Ba$_4$PdSeBr$_2$ (space group P2/m) by r²SCAN+rVV10 → E$_f$ -1.68 eV/atom
NH4Fe(SO4)2·2H2O (space group P1) by r²SCAN+U+rVV10 → effective density of states in the valence band at 300 K 4e+20 cm^-3, VB1–VB2 splitting in the spin channel of the VBM 0.16 eV, energy separation between the spin-up and spin-down valence-band maxima 0.19 eV
Cu3Cr4Ti2Se12 (space group C2/c) by r2SCAN meta-GGA → site-resolved magnetic moment (Ti) 0.08 μB
Y$_3$Ir$_8$Cu (space group R3m) by r2SCAN meta-GGA → ρλ product along the least favorable axis 17.1 ×10⁻¹⁶ Ω m²
La$_5$Se$_6$ (space group C2/m) by r²SCAN+rVV10 → bare Drude plasma energy 3.54 eV, lowest bare plasma energy over all polarisations 3.18 eV, lowest-energy plasmon 1.56 eV, width of the transparency window above the plasmon 0.13 eV, solar energy absorption of an opaque layer 64 %, T$_{vis}$ of a 10 nm film 75 %
Tl$_3$W$_2$Cl$_9$ (space group P6$_3$/mmc) by r²SCAN+U+rVV10 → calculated minimum direct energy gap 3.51 eV, calculated electronic band gap E$_g$ with SOC included 3.07 eV
La$_2$RuB$_{10}$ (space group Pbam) by r2SCAN meta-GGA → average volume per atom 10.9 Å³/atom
SnSi2Te6 (space group C2/c) by r²SCAN+rVV10 → average QTAIM atomic volume of Sn 27.5 Å^3, average QTAIM atomic volume of Si 17.1 Å^3, average QTAIM atomic volume of Te 38.2 Å^3
Co4NiPt (space group Pmmm) by r2SCAN meta-GGA → L* value 84, CIELAB a* 0.00, CIE b* 2, CIELAB chroma C* 2
BaGeF (space group R-3m) by r2SCAN meta-GGA → average QTAIM atomic volume of Ba 26.3 Å^3, average QTAIM atomic volume of Ge 28.8 Å^3, average QTAIM atomic volume of F 16.4 Å^3
NaI3O8 (space group P-4) by r2SCAN meta-GGA → slope of E$_g$ versus pressure -71.2 meV/GPa, calculated derivative of the band gap with respect to ln V 1.35 eV, calculated logarithmic volume derivative of the minimum direct bandgap 1.37 eV, bulk modulus (K) 18.9 GPa
C$_{19}$H$_{17}$N (space group P2$_1$) by r²SCAN+rVV10 → effective mass of electrons along the crystallographic a axis 2.0 m_0, electron effective mass along [010] 9.3 m_0
LaZn$_2$Si$_2$ (space group P4/mmm) by r2SCAN meta-GGA → E$_f$ -0.42 eV/atom
C$_{10}$H$_{10}$CdCl$_4$N$_2$ (space group C2/c) by r²SCAN+rVV10 → V$_{zz}$(N) 1.62 ×10²¹ V/m², nitrogen electric field gradient (EFG) asymmetry parameter 0.13, magnitude of the N quadrupole coupling constant 0.801 MHz, position of the highest-frequency peak in the nitrogen NQR spectrum 0.627 MHz, V$_{zz}$(Cd) 3.08 ×10²¹ V/m², cadmium electric field gradient (EFG) asymmetry parameter 0.54
Ta$_5$Nb$_5$Mo$_2$ (space group C2/m) by r2SCAN meta-GGA → unscreened plasma frequency 5.98 eV, r.m.s. Fermi speed 4.58 ×10⁵ m/s, resistivity–mean free path product (ρλ) 6.94 ×10⁻¹⁶ Ω m², lowest plasma frequency ω$_p$ 5.91 eV, ħω_p (max) 6.09 eV, ρ × λ (best axis) 6.73 ×10⁻¹⁶ Ω m²
Cr(SeO$_3$)$_2$ (space group P2$_1$/c) by r²SCAN+U → distance to the convex hull 0.0 meV/atom, volumetric mass density 3.92 g/cm3
Ba3Zr2MoO9 (space group C2/m) by r²SCAN+U → electron effective mass along [010] 0.48 m_0, electron effective mass in a direction tilted 35 degrees from the perpendicular to the ab plane 0.58 m_0
Cm2Ni2Cu (space group Immm) by r2SCAN meta-GGA → per-atom electron population of the occupied Cu(3d) states 9.7, centre of gravity of the occupied Cu 3d states with respect to the Fermi energy -3.13 eV
CsNaTiSe3 (space group Cmcm) by r²SCAN+rVV10 → calculated bandgap energy 1.20 eV
PmMo$_3$(BO$_3$)$_4$ (space group R32) by r²SCAN+U → in-plane electron effective mass m*$_{ab}$ 13 m_0, electron mass parallel to the c-axis 13 m_0
Cm(CN$_2$)F (space group Cmcm) by r2SCAN meta-GGA → distance to the convex hull 0.0 meV/atom, cohesive energy 6.11 eV/atom, volumetric mass density 8.22 g/cm3, total magnetic moment 0.00 μB per formula unit, E$_{form}$ (SOC) -1.726 eV/atom
Ba2SrBiN (space group P4/mmm) by r²SCAN+rVV10 → bulk modulus K 43 GPa
MgAg5Al2 (space group I4/mmm) by r2SCAN meta-GGA → spectral reflectance R(λ) at 450 nm 62 %, spectral reflectance R(λ) at 550 nm 65 %, spectral reflectance R(λ) at 633 nm 63 %, spectral reflectance R(λ) at 650 nm 62 %
Li$_3$Nb$_2$VO$_6$ (space group C2/m) by r²SCAN+U → average volume per atom 9.5 Å³/atom
Li2CePrO2Te2 (space group P4mm) by r2SCAN meta-GGA (remark: 4f levels left out) → distance to the convex hull 8 meV/atom, volumetric mass density 5.69 g/cm3, net magnetisation (Pr-4f moments not included) 0.00 μB per formula unit
BaU2O7 (space group I41/amd) by HSE06 hybrid DFT → calculated minimum direct energy gap 4.04 eV, calculated electronic band gap E$_g$ with SOC included 3.64 eV, calculated lowest direct bandgap including spin-orbit interaction 3.64 eV
HfTiCSe (space group R3m) by r2SCAN meta-GGA → N(E$_F$) 0.14 per eV per atom
C$_8$H$_4$Cl$_2$CuN$_2$S$_4$ (space group C2/m) by r²SCAN+rVV10 → minimum C–H interatomic distance 1.08 Å, minimum C–N interatomic distance 1.33 Å, distance between nearest carbon atoms 1.34 Å, minimum C–S interatomic distance 1.73 Å, minimum Cu–N interatomic distance 2.03 Å, minimum Cu–Cl interatomic distance 2.26 Å
Li$_2$ScUS$_4$ (space group P2/m) by r2SCAN meta-GGA → minimum Sc–S interatomic distance 2.62 Å, minimum Li–S interatomic distance 2.64 Å, minimum U–S interatomic distance 2.75 Å
K2PbF4 (space group Pbam) by r2SCAN meta-GGA → G-modulus 13.6 GPa, modulus of elasticity in tension 35.9 GPa, ν 0.32, volumetric mass density 4.46 g/cm3, bulk modulus (K) 30.4 GPa, universal anisotropy 0.73
Sc2MgPd9 (space group P4/mmm) by r2SCAN meta-GGA → Sc 3d contribution to N(E$_F$) in states per eV per Sc atom 0.43, Pd 4d contribution to N(E$_F$) in states per eV per Pd atom 0.71
KTl2AsBr6 (space group R-3, rhombohedral) by r²SCAN+rVV10 → electron density-of-states effective mass 2.4 m_0, electron effective density of states (Nc) at 300 K 9.4e+19 cm^-3, energy distance from the lowest conduction band to the next 0.14 eV, effective mass (holes) 3.9 m_0, effective hole mass for density of states calculations 6.7 m_0, effective density of states in the valence band at 300 K 4.3e+20 cm^-3